Within PBE, Hf3ZrN2 in Amm2 (under biaxial strain of +1.5% in the (100) plane) is found to have a density of states within about 0.2 eV of the Fermi level of 0.441 states/eV per atom, an energy relative to the unstrained cell of 8.466 meV/atom and a mean in-plane stress, positive in tension of 5.667 GPa.